We ran r2SCAN on Fe<sub>i</sub> migration in zircon-type HfSiO<sub>4</sub> (path: the lowest for long-range travel along one line, charge 0) (remark: not checked against measurements) and found that its migration barrier is 0.43 eV and its activation volume for migration (positive when the barrier increases with pressure) is 1.4 Å³.
We ran r²SCAN+rVV10 on the band of the antisymmetric Al-O stretch of O bonded to three Al (the lower in wavenumber of 2 such; one mode per cell) at the reacting site after the step MoO2Cl2 → MoOCl2* + O* on Al(111) (clean) (simulation cell of 1.1 nm²) (remark: not checked against measurements; the product may have lower forms) and found that its surface-normal component of the infrared intensity per cell is 0.0 km/mol.
We ran ωB97X-D3(BJ) on gaseous W(NH2)3F3 and found that its total dipole moment is 6.72 D.
We ran r2SCAN on a Ga atom (neighbours O at 1.79, 1.83, 1.86 and 2.03 Å; nearest metal Ga at 3.07 Å; 2.4 Å from the defect) at interstitial H (charge +1; as a hydroxyl; nearest metals Ga at 2.4 Å, Ga at 2.4 Å, Ga at 2.6 Å, Ga at 2.7 Å and Ga at 3.4 Å) in amorphous Ga2O3 (remark: such values missed their lab check; a learned potential made the glass) and found that its gallium-71 quadrupolar coupling C_Q is 32.3 MHz and its quadrupolar asymmetry parameter η<sub>Q</sub> is 0.12.
When the B<sub>Si</sub>–K<sub>i</sub> pair in quartz (SiO<sub>2</sub>) (No. 154) (charge +1, spin 1/2, about C1 symmetry, nucleus: Si with 4 O at 1.60 to 1.62 Å, 3.78 Å from the atom with the most spin) is calculated with HSE06, the integrated spin magnetization in the atom's Voronoi volume is 0.000 electrons and the d-orbital spin population in the atom's PAW sphere is 0.001 electrons.
We ran harmonic transition-state theory on rev-vdW-DF2 on the reaction CH3C(C)CH3* → CH3C(C)CH2* + H* on Al-terminated D023-ZrAl3(110) (remark: this method missed its lab check on barriers) and found that its lg(k<sub>fwd</sub>/s⁻¹) at 200 °C is 0.6, its lg(k<sub>fwd</sub>/s⁻¹) at 300 °C is 2.7, its lg(k<sub>fwd</sub>/s⁻¹) at 400 °C is 4.2 and its log10 of the reverse rate constant in s⁻¹ at 300 °C, per site at unit coverages is 3.8.
We ran HSE06 on r²SCAN geometries on a Ga atom (bonded to 4 O; 2.91 Å from the defect) at an O vacancy holding one H (charge -1; as H on metal; the missing O was bonded to 3 Ga; nearest metals Ga at 1.9 Å, Ga at 2.2 Å, Ga at 2.5 Å, Ga at 2.5 Å and Ga at 2.9 Å) in amorphous In-Ga oxide (In:Ga = 1:2) (remark: such values missed their lab check; a learned potential made the glass; metals trap two of the electrons, and in HSE06 such forms are almost never as stable as charge +1; includes a lasting rearrangement of the glass) and found that its gallium-71 quadrupolar coupling C_Q is -20.4 MHz.
When H_i defect near the interface of the h-BN/monolayer WSe<sub>2</sub> heterostack (ML WSe<sub>2</sub>, d = 0.5 Å from interface 2, coordinated by 1 N for q = +1 and by 1 B for q = -1) is calculated with r²SCAN+rVV10 (remark: one site in one model; includes a wider rearrangement of the stack; not converged with the cell's size; the same calculation in HSE06 missed its lab check), the U_eff (q = 0) is -0.52 eV.
We ran LC-ωPBE-D3(BJ)/SMD//B3LYP-D4 on the NH<sub>3</sub>-aided aqueous reaction of water with the SiGe model cluster Si(OH)<sub>3</sub>-GeH<sub>3</sub> that breaks the Si–Ge bond (3 extra explicit H2O, [etchant] = 1 M, associative pathway) (remark: this method missed its lab check; in ωB97M-V/SMD it lies below a neighboring minimum, so is no barrier from that side) and found that its relative free energy of the second transition structure (H transfer) at 25 °C, with the sum of the isolated reactants set to zero is 50.9 kJ mol⁻¹ and its Gibbs free energy of TS3 (Si-Ge bond cleavage) relative to the separated reactants at 25 °C is 55.2 kJ mol⁻¹.
When the etch step F2(g) → F (on a further Si and a further Ge) + F (on a further Si), with the surface's Si-Ge parted (the first reaction of F2 near the Si-Ge dimer bond of (*GeF)(*Si)2SiF) on dimerized Si<sub>0.5</sub>Ge<sub>0.5</sub>(100)-(2×1) with all dimer atoms singly capped by fluorine (near the site: one Ge that starts bonded to F at 1.75, Si at 2.40, Si at 2.47 and Ge at 2.44 Å, 1.22 nm² cell) is calculated with transition-state theory on rev-vdW-DF2//r²SCAN+rVV10 (remark: r2SCAN+rVV10 missed its lab check on barriers; another bond may react more easily; one random arrangement of the alloy), the log10 of the rate of passage through the TS in s⁻¹ per free site from the gas-phase reactant at 1 Torr and 25 °C is 4.5, the log10 of the rate of passage through the TS in s⁻¹ per free site from the gas-phase reactant at 1 Torr and 250 °C is 3.7 and the log10 of the rate of passage through the TS in s⁻¹ per free site from the gas-phase reactant at 1 Torr and 600 °C is 3.4.
When an AbA CaC AbA BcB CbC-stacked 5-layer MoS<sub>2</sub> (stacking sequence read from the bottom up, capital letters denote anions) is calculated with optB86b-vdW (remark: not checked against measurements; this method probably binds layers somewhat too strongly), the binding energy per pair of adjacent layers is 25.26 meV/Å^2.
When a W atom (bonded to 1 O at 2.09 Å, 6 W at 2.50 to 3.14 Å and 1 La at 3.41 Å; bonded to the added La; in the electrode's outer plane that the polarization points towards) at La on Hf's site (2.4 Å into the orthorhombic Hf0.5Zr0.5O2 from the electrode's outer plane that the polarization points towards) in a stack of orthorhombic Hf0.5Zr0.5O2 between W(001) electrodes is calculated with PBEsol ΔSCF on r²SCAN geometries (remark: atoms' shifts narrowly missed their lab check; one small model of the interface), the W 4f7/2 core-electron binding energy (CEBE) from the Fermi level, with one-line calibration to experiment is 31.09 eV, the W 4f BE shift vs. the mean BE inside the defect-free electrode is 0.05 eV, the initial-state term of the W 4f XPS chemical shift, measured from the mean peak position within the electrode of the model without the defect is 0.24 eV and the W 4f BE shift due to core-hole screening, relative to the mean line inside the electrode with the defect absent is -0.19 eV.
We ran B3LYP-D4/C-PCM on the aqueous cleavage of the Si-H bond of Si(OSiH3)(SiH3)2-H (a cluster model of silicon's native oxide) by acid hydrolysis with H3O⁺ (3 additional explicit water molecules, 1 M etchant, direct pathway without adduct formation) (remark: this method missed its lab check; a structure keeps a stray imaginary mode; probably too high, as the hydronium must stay beside the bond) and found that its Gibbs free energy increase at 25 °C between the two points that define the ωB97M-V barrier is 133.9 kJ mol⁻¹.
When a Co atom (bonded to 7 C) of intact adsorbed CoCp(CO)2 on clean (100) surface of MgO (surface coverage 0.71 nm⁻²) is calculated with r²SCAN ΔSCF on r²SCAN+rVV10 geometries (remark: its lab check passed, but had no case like this; its calibration, in a metal, may not carry over; less sure, as electrons probably drifted into a level that the hole pulls down; less sure for a transition metal in a compound), the Co 2p3/2 binding energy (referenced to the vacuum level of the adsorbate-free surface, calibrated to one measured line) is 786.16 eV.
We ran RPBE on r²SCAN geometries on the point defect Cd<sub>C</sub> in WC (No. 187) (remark: not checked against measurements) and found that its solution energy of Cd relative to bulk Cd and diamond is 11.07 eV.
We ran r2SCAN on an O atom (bonded to 2 Ga and 1 Zn; to 1 Ga and 2 Zn without the defect; 2.62 Å from the defect) at an O vacancy with one H 2.1 Å away (charge -1; as H on metal; the missing O was bonded to 1 In, 1 Ga and 1 Zn; the metals nearest to the vacant site are Zn at 1.5 Å, Ga at 1.6 Å, In at 2.4 Å, Ga at 3.1 Å and Zn at 3.3 Å) in amorphous indium gallium zinc oxide with an atomic ratio of In:Ga:Zn = 1:3:2 (remark: not checked against measurements; a learned potential made the glass; the structure isn't a minimum in HSE06; metals trap two of the electrons, and in HSE06 such forms are almost never as stable as charge +1; without the cell's charged background, about 0.2 eV higher per unit of positive charge; with the core hole its sign may differ) and found that its initial-state O 1s binding energy relative to the average for oxygen in the defect-free film is -0.03 eV and its initial-state oxygen 1s core-electron binding energy minus that of the same atom without the defect is -0.32 eV.
When the ligand transfer F* + Zn(C2H5)2 → C2H5* + ZnF(C2H5), which hands C2H5 to a top Al atom (originally bonded to 4 F and 2 O) on amorphous AlOF (1.39 nm² cell) is calculated with HSE06-D3(BJ)//r²SCAN+rVV10 (remark: not checked against measurements; one site of one small amorphous model; the starting site has a lower form), the relative energy of the most stable bound configuration found, referenced to the separated reactants is -1.38 eV.
When perovskite NaTaO3 ((001) film at +2% biaxial strain, space group Cm, pseudocubic axes a ≤ b) is calculated with PBEsol (remark: the same calculation in PBEsol on the r2SCAN+rVV10 structure missed its lab check), the optical dielectric constant ε<sub>opt</sub> (E ∥ a) is 5.08, the optical dielectric constant along the b axis is 5.21 and the ε^∞_cc is 5.19.
We ran r²SCAN ΔSCF on r²SCAN+rVV10 geometries on a Cl atom (bonded to 2 Y of the surface) of reacted MoO2Cl2 (split into ClMoO2 (on O and Y) and Cl (on Y)) on hydroxylated bixbyite Y<sub>2</sub>O<sub>3</sub>(111) surface with 3.1 bridging OH groups per nm² (surface coverage 0.52 nm⁻²) (remark: its lab check passed, but had no case like this; other products may be lower) and found that its Cl 2p3/2 binding energy (referenced to the vacuum level of the adsorbate-free surface, calibrated to one measured line) is 201.84 eV.
We ran RPBE on rescaled r²SCAN geometries on a freestanding 1.07-nm-thick (10-11)-oriented thin film of VSi<sub>2</sub> (No. 180) (23 atomic planes thick, silicon outermost on each side, initially 0.60 Å from the silicon plane beneath) (remark: this method missed its lab check on elements' work functions) and found that its work function is 4.93 eV.
When the Mn_Cu-C_i pair in CuAl<sub>2</sub> (No. 140) (θ structure, 96-site cell, d = 2.15 Å, 2 host atoms neighbouring both, C with 4 Al neighbours) is calculated with r2SCAN, the change in total relaxation volume on association of the two defects is -2.7 Å³, the largest shift in position of any host atom is 0.37 Å, the net Bader charge of manganese is -0.91 e, the minimum Mn-Cu distance is 2.47 Å, the Mn off-site displacement is 0.27 Å and the net Bader charge of carbon is -2.68 e.
We ran PBE0-D3(BJ)//ωB97X-D3(BJ) on the product complex of the gas-phase oxygen transfer Ir(hfac)(CO)2 + N2O → IrO(hfac)(CO)2 + N2 (singlet; hfac: hexafluoroacetylacetonate) (remark: not checked against measurements; spin-contaminated) and found that its ΔH(298 K) relative to separated reactants is 119.6 kJ mol⁻¹.
When the etch step (*N)2(*NH)Sn(NH2) + HF(g) + H2O(g) → (*N)2(*NH)SnF + H2O(g) + NH3(g) (HF replacing NH2, with H2O as the proton's relay; Sn in place of the reacting Si atom) on β-Si<sub>3</sub>N<sub>4</sub>(0001) surface with 6.0 NH<sub>2</sub> groups and 6.0 NH groups per nm² (in-plane cell area of 1.50 nm²) is calculated with transition-state theory on HSE06-D3(BJ)//r²SCAN+rVV10 (remark: r2SCAN+rVV10 missed its lab check on barriers; a proton is already shared or passed in the adsorbed state; the products lie above the transition state), the log10(k/s⁻¹) for barrier crossing from the adsorbed state at 25 °C is 6.7, the log10(k/s⁻¹) for barrier crossing from the adsorbed state at 250 °C is 9.2 and the log10(k/s⁻¹) for barrier crossing from the adsorbed state at 600 °C is 10.5.
We ran ωB97M-V/SMD//B3LYP-D4 on the Ta-O bond-breaking step in wet etching of Ta<sub>2</sub>O<sub>5</sub> (modeled by the TaO(OH)<sub>2</sub>-OTaO(OH)<sub>2</sub> cluster) by liquid water (microsolvated by 6 additional waters, hydrolysis in pure water) (remark: this method missed its lab check; includes the metal's uptake of water; the metal may hold too few waters; forms with a further bridge, which can be much lower, were left out) and found that its relative electronic energy of the pre-reactive complex (separated reactants set to zero) is -177.1 kJ mol⁻¹, its relative electronic energy of the Ta–O cleavage transition state (separated reactants as zero) is -108.5 kJ mol⁻¹ and its E<sub>el</sub>(product complex) − E<sub>el</sub>(separated reactants) is -144.6 kJ mol⁻¹.